Calculated properties

| Formula | Symmetry | Theory | Cell volume per atom [Å3/atom] |
|---|---|---|---|
| Mg2MoO4 | Fd-3m | r2SCAN | 11.1 |
| ZnPd2SiO5 | P2221 | r2SCAN | 12.3 |
| Sc3MoN5 | Pnma | r2SCAN | 13.1 |
| Sr2YCoO5 | P-1 | r2SCAN+U | 13.2 |
| tungsten pentoxide | Pmma | r2SCAN+U | 13.4 |
| Bi3GaSe6 | C2/m | r2SCAN+rVV10 | 28.9 |
| SrSc2TiS6 | P-3m1 | r2SCAN | 22.9 |
| GaAlBN3 | P21 | r2SCAN | 9.9 |
| MnNb2O3 | P4/mmm | SCAN | 11.8 |
| η-Nb3Fe3N | Fd-3m | r2SCAN | 13.4 |
| Sc2TaNiOs4B2 | P4/mbm | r2SCAN | 13.4 |
| SrMg3In | P63/mmc | r2SCAN | 31.1 |
| Al2RuO5 | C2/c | r2SCAN+U | 9.3 |
| Sn2WO7 | P21/c | r2SCAN+rVV10 | 11.8 |
| YCo3Al2 | P6/mmm | PBEsol | 14.3 |
| Sr2ZnI6 | P-1 | r2SCAN | 43.1 |